| Compound | Space group | System | Functional | Remark | Result |
|---|---|---|---|---|---|
| BaGa2Se4 | Cccm | +1.5% biaxial strain parallel to (010) | HSE06 | - | calculated minimum direct band gap 3.054 eV |
| Pt4NiCu5 | P4/mmm | +2% biaxial strain in the (001) plane, other dimensions held | TM | doubtful | near-Fermi-level density of states (DOS, window half-width ≈ 0.2 eV) 1.017 states/eV per atom; near-E_F spin polarization -26.12 %; largest atomic spin magnetic moment 0.395 μ_B |
| Ag2CdSiS2Se2 | C2 | under uniaxial strain of -0.8% in the [010] direction | B3LYP | - | calculated minimum direct band gap 2.142 eV |
| In3GaAl2Sb5P | Cm | - | PBEsol | doubtful: the gap is so narrow that the bands may be inverted | hole conductivity effective mass (directional harmonic mean) 0.062 m₀ |
| Ag2CuSn2 | C2/m | - | r2SCAN | - | near-Fermi-level density of states (DOS, window half-width ≈ 0.2 eV) 0.305 states/eV per atom |
| ReWS3Se | P3m1 | - | rVV10 | - | calculated band gap 0.0 eV |
| HfTiO4 | Pm | - | HSEsol | - | polycrystalline shear wave velocity 3.644 km/s; θ_D from elastic constants 564.1 K |
| Nb6Co7 mu phase | - | under uniaxial strain of +2% in the [0001] direction | PBEsol | - | volume per atom 13 Å3/atom |
| Ca2IrGaO6 | C2/m | -0.75% biaxial strain parallel to (010) | PBEsol | - | volume per atom 11 Å3/atom |
| CuB2GeO6 | R-3 | - | PBEsol | - | net magnetic moment μ 0.1 μB per atom |
| ScGa2AlN4 | Pm | - | r2SCAN | - | minimum first-shell coordination distance d_min of Ga 1.919 Å; longest Ga–neighbour distance in the first coordination sphere 2.008 Å |
| AgBi | Pmma | - | rev-vdW-DF2 | - | near-Fermi-level density of states (DOS, window half-width ≈ 0.2 eV) 0.405 states/eV per atom |
| AgCuPS4 | I-4 | - | LDA | doubtful: it includes the strain energy of another functional's geometry | enthalpy of formation -0.2 eV atom⁻¹ |
| SrCdCu2As2 | P-3m1 | - | rMS-RPBEl | - | enthalpy of formation -0.4 eV atom⁻¹ |
| cubic Laves phase PuNi2 | - | - | PBEsol | - | near-Fermi-level density of states (DOS, window half-width ≈ 0.2 eV) 2.258 states/eV per atom; near-E_F spin polarization 81.89 %; largest atomic spin magnetic moment 4.867 μ_B |
| Ag2Sn3PbAs6 | P1 | - | MACE-MPA-0 (machine-learned potential) | - | volume per atom 29 Å3/atom |
| Ce2O2S | P-3m1 | +2% biaxial strain parallel to (0001) | PBEsol | doubtful: the average over energy may be far from the value at the Fermi level itself, and can even change the other way | near-E_F spin polarization 88.20 % |
| CsLuCdSe3 | Cmcm | - | PBEsol | - | calculated minimum direct band gap 2.040 eV |
| VS | Cmcm | - | HSE06 | - | calculated band gap 0.0 eV |
| CsHI2 | I4/mcm | under uniaxial strain of -1% in the [100] direction | HSE06 | - | c lattice constant 9.962 Å; crystal density 3.660 g/cm^3; average distance from each atom to its closest neighbor 2.433 Å; minimum first-shell coordination distance d_min of I 1.908 Å; longest I–neighbour distance in the first coordination sphere 1.908 Å; mean ε_trans 0.359 % |
| Ti2TaAl3 | Cmmm | under uniaxial strain of -2.4% in the [100] direction | PBEsol | - | volume per atom 16 Å3/atom |
| Au6PbBi | Pmm2 | - | AM05 | - | near-Fermi-level density of states (DOS, window half-width ≈ 0.2 eV) 0.314 states/eV per atom |
| HMnOF | Cmc21 | - | HSE06 | - | calculated band gap 3.9 eV |
| HfWCSi | R3m | under 20 GPa | rSCAN | doubtful: the average over energy may be far from the value at the Fermi level itself, and can even change the other way | near-Fermi-level density of states (DOS, window half-width ≈ 0.2 eV) 0.270 states/eV per atom |
| SrRh2SiGe | P4/nmm | - | vdW-DF-cx | doubtful | near-Fermi-level density of states (DOS, window half-width ≈ 0.2 eV) 0.554 states/eV per atom |
| CuBS2 | P21 | - | HSE06 | - | a-axis lattice constant 3.940 Å; b 4.794 Å; c lattice constant 6.892 Å; crystal density 3.542 g/cm^3; average distance from each atom to its closest neighbor 1.923 Å; β angle of the conventional unit cell 94.04 degrees |
| Ta4Ru | I4/m | - | PBEsol+DMFT | - | maximum dynamically screened moment of a d shell in the paramagnetic state 0.057 μ_B; largest instantaneous d-shell moment m_inst 1.510 μ_B; quasiparticle mass renormalization 1.015 |
| HfZrTaTe6 | Cm | - | vdW-DF-C09 | - | near-Fermi-level density of states (DOS, window half-width ≈ 0.2 eV) 0.465 states/eV per atom |
| AgCu2GaS4 | Pmn21 | -1% uniaxial strain along [001] | BLYP | - | near-Fermi-level density of states (DOS, window half-width ≈ 0.4 eV) 0.665 states/eV per atom |
| BeHg3S4 | P-43m | - | PBEsol | without LO-TO splitting | top zone-centre optical mode 480 cm^-1 |
| KAlSeTe | P21 | - | HSE06 | - | enthalpy of formation -1.1 eV atom⁻¹ |
| Fe4IrCoSi2 | P-4m2 | - | PET-OMat-S (machine-learned potential) | - | incompressibility 222 GPa |